Simulation summary

Crystal; Symmetry; Method; Remark; Result
rhombohedral Cu1 I1 O2 Sr2; R-3m; GGA-PBEsol; -; "Voigt–Reuss–Hill shear modulus 19.31 GPa; Hill Young's modulus E_H 51.31 GPa; elastic constant C11 82.77 GPa; elastic constant C12 40.15 GPa; elastic constant C13 30.70 GPa"
cubic C4 Ge3 Si1; P-43m; GGA-PBEsol; -; "Voigt–Reuss–Hill shear modulus 159.5 GPa; Hill Young's modulus E_H 376.1 GPa; largest normal-mode wavenumber at the simulation cell's Brillouin-zone center 775.8 cm^-1; ΔH_mix relative to SiC (F-43m) and GeC (F-43m) 4.720 meV per atom; VRH Poisson's ratio 0.179; empirically estimated Vickers hardness 24.09 GPa"
cubic Ni1 P4 Rh3 Ru4; P-43m; HSEsol; -; "Voigt–Reuss–Hill shear modulus 68.28 GPa; Hill Young's modulus E_H 189.5 GPa; elastic constant C11 555.2 GPa; elastic constant C12 143.9 GPa; elastic constant C44 25.37 GPa; VRH Poisson's ratio 0.388"
cubic Ni5 V1; F-43m; SevenNet-0 (machine-learned potential); -; "Voigt–Reuss–Hill shear modulus 59.08 GPa; Hill Young's modulus E_H 159.1 GPa; elastic constant C11 230.1 GPa; elastic constant C12 143.7 GPa; elastic constant C44 72.85 GPa; VRH Poisson's ratio 0.346"
Y2Co2Te; P-6m2; HSE; doubtful; "Voigt–Reuss–Hill shear modulus 27.42 GPa; Hill Young's modulus E_H 73.60 GPa; elastic constant C11 103.2 GPa; elastic constant C12 74.90 GPa; elastic constant C13 50.57 GPa; elastic constant C33 140.7 GPa"
tetragonal Cd3 Mg4 O7; I4/mmm; PET-OMAD-S (machine-learned potential); -; "Voigt–Reuss–Hill shear modulus 69.56 GPa; Hill Young's modulus E_H 179.2 GPa; elastic constant C11 264.9 GPa; elastic constant C12 82.84 GPa; elastic constant C13 90.20 GPa; elastic constant C33 215.9 GPa"
rhombohedral Hg7 Se1 Te6; R3m; Stillinger-Weber (force field); -; "Voigt–Reuss–Hill shear modulus 14.87 GPa; Hill Young's modulus E_H 40.04 GPa; elastic constant C11 65.36 GPa; elastic constant C12 33.84 GPa; elastic constant C13 31.32 GPa; elastic constant C33 67.52 GPa"
orthorhombic As1 Rh1 Te1; Pca21; PET-MAD-S 1.6 (machine-learned potential); -; "Voigt–Reuss–Hill shear modulus 74.74 GPa; Hill Young's modulus E_H 186.1 GPa; VRH Poisson's ratio 0.245; polycrystalline longitudinal elastic wave velocity v_l 5.106 km/s; aggregate shear-wave velocity V_S 2.969 km/s; elastic-constant Debye temperature T_D 361.6 K"
monoclinic C1 N2 Zr3; Cm; PET-OMAD-S (machine-learned potential); -; "Voigt–Reuss–Hill shear modulus 84.78 GPa; Hill Young's modulus E_H 223.8 GPa; VRH Poisson's ratio 0.320; polycrystalline longitudinal elastic wave velocity v_l 6.763 km/s; aggregate shear-wave velocity V_S 3.482 km/s; elastic-constant Debye temperature T_D 501.3 K"
monoclinic Au1 Cu2 Pt2; C2/m; PET-OMat-S (machine-learned potential); -; "Voigt–Reuss–Hill shear modulus 43.41 GPa; Hill Young's modulus E_H 120.3 GPa; largest normal-mode wavenumber at the simulation cell's Brillouin-zone center 184.7 cm^-1; VRH Poisson's ratio 0.386; polycrystalline longitudinal elastic wave velocity v_l 3.801 km/s; aggregate shear-wave velocity V_S 1.641 km/s"
monoclinic Hg2 Mg4 S3 Se2 Te1; C2; SevenNet-0 (machine-learned potential); -; "Voigt–Reuss–Hill shear modulus 14.09 GPa; Hill Young's modulus E_H 38.20 GPa; VRH Poisson's ratio 0.355; polycrystalline longitudinal elastic wave velocity v_l 3.748 km/s; aggregate shear-wave velocity V_S 1.776 km/s; elastic-constant Debye temperature T_D 197.7 K"
tetragonal C1 Ge3; P-4m2; GFN1-xTB (tight binding); -; "Voigt–Reuss–Hill shear modulus 46.70 GPa; Hill Young's modulus E_H 120.5 GPa; elastic constant C11 163.2 GPa; elastic constant C12 57.40 GPa; elastic constant C13 66.84 GPa; elastic constant C33 151.9 GPa"
Sr3La4O9; R32; MACE-MPA-0 (machine-learned potential); -; "Voigt–Reuss–Hill shear modulus 30.45 GPa; Hill Young's modulus E_H 82.07 GPa; elastic constant C11 145.4 GPa; elastic constant C12 83.81 GPa; elastic constant C13 49.04 GPa; elastic constant C33 154.5 GPa"
B2CTe; I-42d; LDA; -; "Voigt–Reuss–Hill shear modulus 152.2 GPa; Hill Young's modulus E_H 357.5 GPa; elastic constant C11 360.4 GPa; elastic constant C12 66.02 GPa; elastic constant C13 115.3 GPa; elastic constant C33 333.2 GPa"
Sr2LiSi; Amm2; MACE-MPA-0 (machine-learned potential); doubtful: it relaxed to a cell whose proportions differ from the given one's by over 8%; "Voigt–Reuss–Hill shear modulus 16.73 GPa; Hill Young's modulus E_H 42.09 GPa; VRH Poisson's ratio 0.258; polycrystalline longitudinal elastic wave velocity v_l 4.314 km/s; aggregate shear-wave velocity V_S 2.464 km/s; elastic-constant Debye temperature T_D 257.6 K"
monoclinic Ge3 N8 Si3; Cc; PET-OMAD-S (machine-learned potential); -; "Voigt–Reuss–Hill shear modulus 103.5 GPa; Hill Young's modulus E_H 263.7 GPa; largest normal-mode wavenumber at the simulation cell's Brillouin-zone center 971.0 cm^-1; ΔH_mix relative to Si3N4 (P31c) and Ge3N4 (P31c) 0.421 meV per atom; VRH Poisson's ratio 0.273; empirically estimated Vickers hardness 15.63 GPa"
orthorhombic Ga1 Ru1 Zn1; Cmcm; MACE-MPA-0 (machine-learned potential); -; "Voigt–Reuss–Hill shear modulus 51.73 GPa; Hill Young's modulus E_H 134.2 GPa; VRH Poisson's ratio 0.297; polycrystalline longitudinal elastic wave velocity v_l 4.419 km/s; aggregate shear-wave velocity V_S 2.374 km/s; elastic-constant Debye temperature T_D 325.6 K"
tetragonal Hf3 Pd2 Ta1; P4mm; PET-OMat-S (machine-learned potential); -; "Voigt–Reuss–Hill shear modulus 45.49 GPa; Hill Young's modulus E_H 123.2 GPa; elastic constant C11 204.7 GPa; elastic constant C12 97.77 GPa; elastic constant C13 127.9 GPa; elastic constant C33 158.9 GPa"
tetragonal Cu1 Pt1 Y2; P4/mmm; PET-MAD-S 1.6 (machine-learned potential); -; "Voigt–Reuss–Hill shear modulus 34.29 GPa; Hill Young's modulus E_H 90.85 GPa; elastic constant C11 129.4 GPa; elastic constant C12 62.57 GPa; elastic constant C13 64.54 GPa; elastic constant C33 135.9 GPa"
monoclinic Au1 Cl2 H1 K4; P2/m; GGA-PBEsol; -; "Voigt–Reuss–Hill shear modulus 8.13 GPa; Hill Young's modulus E_H 20.71 GPa; VRH Poisson's ratio 0.274; polycrystalline longitudinal elastic wave velocity v_l 3.005 km/s; aggregate shear-wave velocity V_S 1.677 km/s"
SrCN2; C2/m; GGA-PBEsol; -; "Voigt–Reuss–Hill shear modulus 14.72 GPa; Hill Young's modulus E_H 40.96 GPa; largest normal-mode wavenumber at the simulation cell's Brillouin-zone center 2045 cm^-1; VRH Poisson's ratio 0.391; polycrystalline longitudinal elastic wave velocity v_l 5.124 km/s; aggregate shear-wave velocity V_S 2.169 km/s"
CaZn3O4; R-3m; GGA-PBEsol; -; "Voigt–Reuss–Hill shear modulus 58.17 GPa; Hill Young's modulus E_H 156.0 GPa; elastic constant C11 255.1 GPa; elastic constant C12 132.3 GPa; elastic constant C13 108.3 GPa"
trigonal C4 Cr2 Mo1 Si1; P3m1; PET-OMat-S (machine-learned potential); -; "Voigt–Reuss–Hill shear modulus 52.21 GPa; Hill Young's modulus E_H 142.5 GPa; elastic constant C11 257.8 GPa; elastic constant C12 113.4 GPa; elastic constant C13 127.1 GPa; elastic constant C33 343.5 GPa"
rhombohedral Al1 Ga1 Te3; R3c; PET-OMAD-S (machine-learned potential); -; "Voigt–Reuss–Hill shear modulus 14.55 GPa; Hill Young's modulus E_H 40.18 GPa; elastic constant C11 86.34 GPa; elastic constant C12 47.87 GPa; elastic constant C13 38.04 GPa; elastic constant C33 85.40 GPa"
half-Heusler ScNiBi; F-43m; PET-OMAD-S (machine-learned potential); -; "Voigt–Reuss–Hill shear modulus 57.58 GPa; Hill Young's modulus E_H 143.2 GPa; elastic constant C11 176.2 GPa; elastic constant C12 51.38 GPa; elastic constant C44 54.57 GPa; VRH Poisson's ratio 0.243"
cubic Cl6 Cs1 Fr1 Ti1; F-43m; GGA-PBEsol; -; "Voigt–Reuss–Hill shear modulus 5.82 GPa; Hill Young's modulus E_H 14.94 GPa; largest normal-mode wavenumber at the simulation cell's Brillouin-zone center 325.5 cm^-1; ΔH_mix relative to Fr2TiCl6 (Fm-3m) and Cs2TiCl6 (Fm-3m) 0.549 meV per atom; VRH Poisson's ratio 0.284; polycrystalline longitudinal elastic wave velocity v_l 2.256 km/s"
ZrCr2Mn; F-43m; MACE-MPA-0 (machine-learned potential); -; "Voigt–Reuss–Hill shear modulus 41.59 GPa; Hill Young's modulus E_H 113.0 GPa; elastic constant C11 246.9 GPa; elastic constant C12 75.84 GPa; elastic constant C44 24.49 GPa; VRH Poisson's ratio 0.358"
tetragonal CdAs2 (cadmium diarsenide); I4122; GGA-PBEsol; -; "Voigt–Reuss–Hill shear modulus 20.31 GPa; Hill Young's modulus E_H 52.99 GPa; elastic constant C11 50.96 GPa; elastic constant C12 38.86 GPa; elastic constant C13 37.08 GPa"
ZrTa2C; Cmmm; PET-OMat-S (machine-learned potential); doubtful: the cell is unstable against strain in DFT; "Voigt–Reuss–Hill shear modulus 62.18 GPa; Hill Young's modulus E_H 168.0 GPa; VRH Poisson's ratio 0.351; polycrystalline longitudinal elastic wave velocity v_l 4.803 km/s; aggregate shear-wave velocity V_S 2.300 km/s; elastic-constant Debye temperature T_D 302.9 K"
LaAlO3; P21/m; GGA-PBEsol; -; "Voigt–Reuss–Hill shear modulus 60.08 GPa; Hill Young's modulus E_H 155.5 GPa; VRH Poisson's ratio 0.294; polycrystalline longitudinal elastic wave velocity v_l 6.340 km/s; aggregate shear-wave velocity V_S 3.425 km/s"
tetragonal Ca1 Mo2 O8 Pb1; I-4; PET-MAD-S 1.6 (machine-learned potential); -; "Voigt–Reuss–Hill shear modulus 32.05 GPa; Hill Young's modulus E_H 84.29 GPa; largest normal-mode wavenumber at the simulation cell's Brillouin-zone center 858.8 cm^-1; ΔH_mix relative to PbMoO4 (I41/a) and CaMoO4 (I41/a) 8.519 meV per atom; VRH Poisson's ratio 0.315; polycrystalline longitudinal elastic wave velocity v_l 4.592 km/s"
orthorhombic As1 Ge1 Mg1 P1; I212121; PET-MAD-S 1.6 (machine-learned potential); -; "Voigt–Reuss–Hill shear modulus 30.00 GPa; Hill Young's modulus E_H 77.30 GPa; VRH Poisson's ratio 0.289; polycrystalline longitudinal elastic wave velocity v_l 5.301 km/s; aggregate shear-wave velocity V_S 2.890 km/s; elastic-constant Debye temperature T_D 335.3 K"